Simulation summary

formula & system & method & remark & result \\
\hline
diamond (Fd-3m) with Ga on 0.781% of the C sites (1.4×10²¹ cm⁻³) & periodic array of neutral dopants, at the undoped r2SCAN lattice, no spin-orbit coupling & TASK on r²SCAN geometries & not checked against measurements; its carriers are neither clearly free nor bound & doping-induced conduction band edge shift (aligned at the host cores) 0.051 eV; spectral weight retained by the conduction band edge 96 %; Ga contribution to the conduction band minimum 1.2 %; conduction band edge spin splitting (minority minus majority) 0.004 eV \\
diamond (carbon) & Re_C center, charge 0, spin 1/2, about D2d symmetry, nucleus: Re with 12 C at 1.85 to 2.60 Å, part of the defect and with the most spin & PBEsol on HSE06 geometries & transition-metal guests' couplings missed their lab check; the orbital term is left out, and may be large & anisotropic ¹⁸⁷Re hyperfine constant b (A∥ = a + 2b) 195 MHz \\
hydroxylated monoclinic HfO2(-111), with 2.3 terminal OH and 2.3 bridging OH per nm², then modified (OH replaced by F: 4.6 per nm²) & recoil ejection of Hf from the surface, kick along the outward normal to the Hf atom, which has 5 Hf-O and 2 Hf-F bonds to the surface and lies 1.19 Å below the highest atom, 1.31 nm² cell at 0 K, one trajectory after a recoil of 22.85 eV, the departing fragment being the kicked atoms with any ligands that hung on them, less any that have broken away & r²SCAN molecular dynamics & - & normal kinetic energy of the departing fragment at 10.35 fs 20.99 eV; normal kinetic energy of the departing fragment at 22.14 fs 17.07 eV; normal kinetic energy of the departing fragment at 35.44 fs 12.75 eV; normal kinetic energy of the departing fragment at 48.32 fs 9.04 eV; normal kinetic energy of the departing fragment at 67.9 fs 4.68 eV; normal kinetic energy of the departing fragment at 95.57 fs 1.51 eV \\
the aqueous oxidation of the Si-Sn bond of SiH2(OH)-SnH3 (a cluster model of SiGeSn) by H2O2 & 3 further explicit waters, etchant at 1 mol/L, multistep oxidation & DLPNO-CCSD(T)/CBS//B3LYP-D4 plus ωB97M-V/SMD solvation & this method missed its lab check; in ωB97M-V/SMD it lies below a neighboring minimum, so is no barrier from that side & ΔG(separated reactants → TS1) for Si-O formation with 2 H transfers at 25 °C 84.7 kJ/mol; relative Gibbs energy of TS2 (2 H transfers, 25 °C, separated reactants = 0) 84.0 kJ/mol \\